Simulation summary

## tetragonal Al2 Mg1 O4 (I4/mmm)
r2SCAN results
remark: doubtful: the gap is so narrow that the bands may be crossed or inverted
theoretical band gap Eg: 0.1 eV

## orthorhombic Ca1 F2 (Pmc2₁)
GW (G₀W₀@PBE) results
theoretical band gap Eg: 10.2 eV
measured: Ca1 F2 (Fm-3m): band gap 12.0 eV (298 K)

## orthorhombic Au1 Co1 Ge1 Si1 (Pmn2₁), (010) plane strained biaxially by -2.4%
PBE results
theoretical band gap Eg: 0.0 eV

## Ge3Si5 (Cm), at 2 GPa
HSE06@PBE results
theoretical band gap Eg: 0.9 eV

## monoclinic ordered Ga₀.₅Al₀.₅N (Cm), uniaxial [010] strain of +1%, laterally clamped
HSE06@PBE results
theoretical band gap Eg: 4.2 eV

## AsF5 (I4/m), +1.6% biaxial strain in the (001) plane
PBE+D3(BJ) results
theoretical band gap Eg: 3.7 eV

## monoclinic C1 N5 V6 (P2/m), biaxially strained by +2% in the (001) plane, cell otherwise fixed
PBEsol results
theoretical band gap Eg: 0.0 eV

## Ti4MoN5 (C2/m)
PBEsol results
theoretical band gap Eg: 0.0 eV

## hexagonal FeTe, -0.5% uniaxial strain parallel to [0001]
PBE+rVV10L results
theoretical band gap Eg: 0.0 eV

## tetragonal O6 Sr2 Ti1 Zr1 (I4/m)
WC results
theoretical band gap Eg: 2.6 eV

## monoclinic Hf1 Se2 Te2 Zr1 (P2/m), +1.2% uniaxial strain parallel to [001]
LDA results
theoretical band gap Eg: 0.0 eV

## monoclinic Ga1 In5 Sb6 (C2/m)
r2SCAN results
theoretical band gap Eg: 0.0 eV